DFT results

Crystal  Space group  Case  Method  Result  observed
TiTa2Re2  I4/mmm  -  PBEsol  phonon-limited resistivity at 300 K along the best direction, with spin-orbit coupling 7.62 μΩ cm; ratio of the highest to the lowest resistivity by direction, with spin-orbit coupling 3.05; phonon-limited resistivity at 77 K by Ziman's formula, with spin-orbit coupling 1.28 μΩ cm; rise of the phonon-limited resistivity with temperature at 300 K, with spin-orbit coupling 0.373 % per K; Drude lifetime of the electrons at 300 K, with spin-orbit coupling 17.5 fs; plasma energy in PBEsol, with spin-orbit coupling 5.34 eV  -
ordered GeSe0.875S0.125  P-1  -  DD-RSH-CAM with spin-orbit coupling  calculated band gap 1.4 eV  -
ordered Ba0.5Ca0.5Ag2 (10-12)  P6/mmm  -  r²SCAN  surface energy 0.6 J/m²  -
Zn3Al  R-3m  -  r²SCAN  shear modulus 29 GPa; Young's modulus 79 GPa  -
AlSbSe3  Cmc2_1  -  HSE06  calculated band gap 1.9 eV  -
KMo2O4  P-1  temperature: 300  r²SCAN  lattice thermal conductivity along c at 300 K by the Boltzmann equation in r2SCAN 2.96 W/(m K)  -
LaMgSb2 (102)  Pbcm  -  r2SCAN+rVV10  surface energy 0.7 J/m²  -
Cd5Ga2Sb2S5 (110)  Imm2  -  r2SCAN+rVV10  surface energy 0.6 J/m²  -
AgCdBeInTe4  I-4  -  r²SCAN  shear modulus 18 GPa; Young's modulus 48 GPa  -
Ni2SiO4  Fd-3m  -  r2SCAN+U  formation energy -2.0 eV per atom  formation enthalpy -328 kcal/mol, or -2.03 eV/atom (spinel, 298 K)
Ag2HgAsP  Cmc2_1  -  r²SCAN  volume 24 Å³ per atom  -
NiRu3Al4  P4/mmm  spin-orbit: if heavy  r²SCAN  resistivity at 300 K of a square wire 8 nm wide in r2SCAN, with any correction for spin-orbit coupling 14.5 μΩ cm  -